DFT results

## Si(100)(2×1)-H, one H atop each dimer atom, etch step (*Si)2Si(OH)2 + H2O(g) → (*Si)Si(OH)3 + *SiH (H2O breaking the Si-Si back bond; once the site has reacted with 1 H2O), 1.18 nm² slab cell
transition-state theory on RPBE//r2SCAN+rVV10 results
remark: r2SCAN+rVV10 missed its lab check on barriers
log10 of the rate of crossing the barrier in s⁻¹ (from the gas at 1 Torr, per free site, 25 °C): -21.6
log10 of the rate of crossing the barrier in s⁻¹ (from the gas at 1 Torr, per free site, 250 °C): -11.7
log10 of the rate of crossing the barrier in s⁻¹ (from the gas at 1 Torr, per free site, 600 °C): -6.3
log10 of the rate constant of crossing the barrier in s⁻¹ (from the adsorbed state, 25 °C): -13.4